DFT results

When AlAsBiGa (R3m, #160) is calculated with PET-OMat-S (machine-learned potential), the bulk modulus is 46 GPa.
When PtS₄Se₂Te₂Zr₃ (P1, #1) is calculated with PET-OMat-S+D3(BJ) (machine-learned potential), the bulk modulus is 33 GPa.
When O₃Sr (Aea2, #41) is calculated with SevenNet-0+D3(BJ) (machine-learned potential), the bulk modulus is 62 GPa.
When MnFe (P4/mmm) is calculated with PET-OMAD-S (machine-learned potential), the bulk modulus is 280 GPa.
We ran PBEsol on PtTe₂ (platinum ditelluride) (P3̄m1, #164) and found that its bulk modulus is 65 GPa.
When C₆PbSi₅ (C222, #21) is calculated with PET-OMAD-S (machine-learned potential), the bulk modulus is 192 GPa.
We ran PBEsol on BeTe₂Zn (Cm, #8) and found that its bulk modulus is 55 GPa.
When ordered TiP₀.₂₅Sb₀.₇₅ (Cmmm, #65) is calculated with PET-OMat-S (machine-learned potential), the bulk modulus is 95 GPa.
We ran PBEsol on Rb3AuI2 (Immm) and found that its bulk modulus is 11 GPa.
We ran r2SCAN on CSiTa₂ (P6₃/mmc, #194) and found that its bulk modulus is 236 GPa.
We ran PBEsol on NbZn₂ (I4/mmm, #139) and found that its bulk modulus is 140 GPa.
We ran PET-OMat-S (machine-learned potential) on CsLaSeTe (R3m, #160) and found that its bulk modulus is 27 GPa.
When Ge₂V₂Y (I4/mmm, #139) is calculated with PBEsol, the bulk modulus is 131 GPa.
When C₄SiTaTi₂ (P3m1, #156) is calculated with PBEsol, the bulk modulus is 191 GPa.
We ran MACE-MPA-0 (machine-learned potential) on BaGa₂Pd₂Sr (P3̄m1, #164) and found that its bulk modulus is 45 GPa.
We ran PBEsol on Ba2Ir2RhAuB4 (C222) and found that its bulk modulus is 102 GPa.
When Nb₅Zn (Cmmm, #65) is calculated with PBEsol, the bulk modulus is 174 GPa.
When CdS₄SeZn₄ (R3m, #160) is calculated with PET-OMAD-S (machine-learned potential), the bulk modulus is 68 GPa.
We ran MACE-MPA-0 (machine-learned potential) on Nb₅Ni (Cmmm, #65) and found that its bulk modulus is 184 GPa.
When ordered Cd₀.₂Zn₀.₈O (C2/m, #12) is calculated with PBEsol, the bulk modulus is 170 GPa.
We ran PET-MAD-S 1.6 (machine-learned potential) on B₂MgO₆Si (R3̄, #148) and found that its bulk modulus is 170 GPa.
When Y2Cu3Al (Cm) is calculated with MACE-MPA-0 (machine-learned potential), the bulk modulus is 73 GPa.
When Zr6Ga2P (P-62m) is calculated with PET-MAD-S 1.6 (machine-learned potential), the bulk modulus is 107 GPa.
We ran PBEsol on CaSn2Te3 (Immm) and found that its bulk modulus is 45 GPa.